First-principles data

SiBr$_{2}$CH$_{3}$* → CH$_{3}$* + SiBr$_{2}$* on Mo(110) / rev-vdW-DF2 (remark: this method missed its lab check; the path may rise further; only an estimate, as no saddle converged; further bonds break past the saddle) / reaction barrier measured from the adsorbed reactant: 0.14 eV
CH$_{3}$CN(ads) → CH$_{2}$CN(ads) + H(ads) on CoAl(110) with mixed Al/Co termination / rev-vdW-DF2 (remark: this method missed its lab check) / reaction barrier measured from the adsorbed reactant: 1.41 eV / TS energy vs. gas-phase reactant: -0.76 eV
WO(OH)* → WO* + OH* on W(110) / RPBE//rev-vdW-DF2 / reaction barrier measured from the adsorbed reactant: 1.10 eV
SiN* dissociation to N* and Si* on the Ir(111) surface / optB88-vdW//rev-vdW-DF2 (remark: the same calculation in rev-vdW-DF2 missed its lab check) / reaction barrier measured from the adsorbed reactant: 0.22 eV
AlH(CH$_{3}$)$_{2}$(a) → AlH(CH$_{3}$)(a) + CH$_{3}$(a) at the Al-terminated Al$_{3}$Ta(110) surface / rev-vdW-DF2 (remark: this method missed its lab check) / reaction barrier measured from the adsorbed reactant: 0.51 eV / TS energy vs. gas-phase reactant: -1.19 eV
Ti(NH)Cl(ads) → Ti(NH)(ads) + Cl(ads) on TiN(100) with mixed N/Ti termination / rev-vdW-DF2 (remark: this method missed its lab check) / reaction barrier measured from the adsorbed reactant: 1.47 eV
reaction Al(C2H5)(acac)* → Al(acac)* + C2H5* on Al/Ir-terminated IrAl(110), acac: acetylacetonate / optB88-vdW//rev-vdW-DF2 (remark: the same calculation in rev-vdW-DF2 missed its lab check) / reaction barrier measured from the adsorbed reactant: 0.84 eV
reaction Ni(EtCp)* → Ni(cyclo[C(CHCH3)CHCHCHCH])* + H* on Ni-terminated δ-Ni2Si(100) (axes b < a < c) / rev-vdW-DF2 (remark: this method missed its lab check; the barrier may be too low, as DFT didn't follow the whole path) / reaction barrier measured from the adsorbed reactant: 0.24 eV
dissociation of adsorbed C$_{2}$H$_{4}$ into adsorbed CH$_{2}$CH and H on CH$_{3}$C-precovered Rh(111) (6.0 CH$_{3}$C per nm²), A = 1.01 nm² / optB88-vdW//rev-vdW-DF2 (remark: the same calculation in rev-vdW-DF2 missed its lab check on clean surfaces' barriers) / reaction barrier measured from the adsorbed reactant: 0.71 eV / E$_{a}$ of the reverse step, with the products adsorbed apart as the reference: 0.69 eV / ΔΔE_TS (covered − clean, each vs. gas phase): 0.48 eV
ring opening of adsorbed cyclo[C(CHC)CHCHCHCH] to CHCHCHCHCCHC* on Ni(111) / RPBE//rev-vdW-DF2 / reaction barrier measured from the adsorbed reactant: 0.96 eV
reaction Ni(tmeda)(CH3)Cl* → Ni(tmeda)Cl* + CH3* on Al/Ni-terminated NiAl(110), tmeda: tetramethylethylenediamine / optB88-vdW//rev-vdW-DF2 (remark: the same calculation in rev-vdW-DF2 missed its lab check; a bond is so stretched that an adsorbate may be little more than its pieces; the saddle has no imaginary mode on a rigid slab) / reaction barrier measured from the adsorbed reactant: 0.18 eV
reaction Al(Me-amd)(CH3)* → Al(Me-amd)* + CH3* on Al-terminated RuAl(100), Me-amd: N,N'-dimethylacetamidinate / optB88-vdW//rev-vdW-DF2 (remark: the same calculation in rev-vdW-DF2 missed its lab check) / reaction barrier measured from the adsorbed reactant: 1.29 eV
CH$_{3}$(ads) → CH$_{2}$(ads) + H(ads) on Si-terminated TaSi$_{2}$(10$\bar{1}$2) / RPBE//rev-vdW-DF2 / reaction barrier measured from the adsorbed reactant: 0.81 eV
the reaction CH3OH* → CH2OH* + H* on Ru(0001) / optB88-vdW//rev-vdW-DF2 (remark: the same calculation in rev-vdW-DF2 missed its lab check) / reaction barrier measured from the adsorbed reactant: 0.77 eV / TS energy vs. gas-phase reactant: -0.01 eV
reaction Ni(acac)* → Ni(CH3C(O)CHC(CH2)O)* + H* on Ni/Si-terminated NiSi(111), acac: acetylacetonate / r2SCAN+rVV10//rev-vdW-DF2 (remark: the same calculation in rev-vdW-DF2 missed its lab check; the barrier may be far too high, as the path may not begin at the reactant's lowest pose) / reaction barrier measured from the adsorbed reactant: 1.26 eV
reaction Ir(cyclo[CCH2CH2CHCHCH2CH2CH])* → Ir* + cyclo[CCH2CH2CHCHCH2CH2CH]* on Si-terminated IrSi(011) (axes b < a < c) / RPBE//rev-vdW-DF2 (remark: only an estimate, as no saddle converged; the top lies below the separated reactants or products) / reaction barrier measured from the adsorbed reactant: 1.18 eV
N(CH$_{3}$)$_{2}$(ads) → CH$_{3}$NCH$_{2}$(ads) + H(ads) on Al-terminated θ-phase CuAl$_{2}$(001) / r2SCAN+rVV10//rev-vdW-DF2 (remark: the same calculation in rev-vdW-DF2 missed its lab check; the barrier may be too low, as DFT didn't follow the whole path) / reaction barrier measured from the adsorbed reactant: 1.19 eV
the reaction Al(CH3CH(CH2)CH3)2(Me-amd)* → Al(CH3CH(CH2)CH3)2* + Me-amd* on Al/Sc-terminated Al3Sc(111), Me-amd: N,N'-dimethylacetamidinate / rev-vdW-DF2 (remark: this method missed its lab check) / reaction barrier measured from the adsorbed reactant: 0.22 eV / TS energy vs. gas-phase reactant: -1.37 eV
surface reaction SiH$_{2}$OC(CH$_{3}$)(CHC(CH$_{3}$)(O))(ads) → acac(ads) + SiH$_{2}$(ads) on CoSi$_{2}$(111) with Si termination, acac: acetylacetonate / optB88-vdW//rev-vdW-DF2 (remark: the same calculation in rev-vdW-DF2 missed its lab check) / reaction barrier measured from the adsorbed reactant: 0.74 eV
SiCl$_{2}$SiCl$_{3}$(ads) → SiCl$_{3}$(ads) + SiCl$_{2}$(ads) on C49-TiSi$_{2}$(021) (Si termination, a < c < b) / optB88-vdW//rev-vdW-DF2 (remark: the same calculation in rev-vdW-DF2 missed its lab check) / reaction barrier measured from the adsorbed reactant: 0.65 eV
the reaction AlH(CH3)Br* → AlHBr* + CH3* on Al-terminated Al3Ti(110) / RPBE//rev-vdW-DF2 (remark: the saddle is mainly another motion than the bond's breaking) / reaction barrier measured from the adsorbed reactant: 0.55 eV / TS energy vs. gas-phase reactant: -0.61 eV
the reaction Co(iPr-amd)* → Co* + iPr-amd* on Co/Si-terminated CoSi(100), iPr-amd: N,N'-diisopropylacetamidinate / optB88-vdW//rev-vdW-DF2 (remark: the same calculation in rev-vdW-DF2 missed its lab check; DFT didn't follow the whole path) / reaction barrier measured from the adsorbed reactant: 1.33 eV
CH$_{3}$CH* dissociation to CH$_{2}$CH* + H* at the (0001) surface of cobalt / rev-vdW-DF2 (remark: this method missed its lab check) / reaction barrier measured from the adsorbed reactant: 0.39 eV
MoI$_{2}$* dissociation to MoI* + I* over the hexagonal MoSi$_{2}$(10$\bar{1}$1) surface with Si termination / RPBE//rev-vdW-DF2 (remark: the surface itself rearranges) / reaction barrier measured from the adsorbed reactant: 0.33 eV
the reaction OSiO* → SiO* + O* on Al-terminated γ-TiAl(110) / rev-vdW-DF2 (remark: this method missed its lab check) / reaction barrier measured from the adsorbed reactant: 0.33 eV
the reaction cyclo[C(CH2CH3)(SiI2)CHCHCHCH]* → cyclo[C(CH2CH3)(SiI)CHCHCHCH]* + I* on Si-terminated NiSi2(111) / RPBE//rev-vdW-DF2 / reaction barrier measured from the adsorbed reactant: 0.48 eV
reaction TaNI* → TaN* + I* on N-terminated ε-TaN(10-11) / RPBE//rev-vdW-DF2 / reaction barrier measured from the adsorbed reactant: 0.37 eV
the reaction Al(CH3)2ClF* → Al(CH3)2Cl* + F* on Al/Rh-terminated RhAl(110) / rev-vdW-DF2 (remark: this method missed its lab check; only an estimate, as no saddle converged) / reaction barrier measured from the adsorbed reactant: 0.90 eV
formation of CH$_{3}$C(CH$_{3}$)CH$_{3}$* and H* from CH$_{3}$CH(CH$_{3}$)CH$_{3}$* on the Mo/N-terminated β-Mo$_{2}$N(001) slab / rev-vdW-DF2 (remark: this method missed its lab check) / reaction barrier measured from the adsorbed reactant: 0.86 eV / TS energy vs. gas-phase reactant: 0.32 eV